{"formula": "wurtzite AlN", "sg": "P63mc", "case": "S on N's site next to a vacancy of Al, charge 0, spin 1, about Cs symmetry, nucleus: S with 3 Al at 2.25 Å, part of the defect, 2.98 Å from the atom with the most spin", "xc": "r2SCAN on HSE06 geometries", "³³S quadrupolar coupling constant CQ [MHz]": 3.06, "Voronoi spin population of the atom [electrons]": 0.091}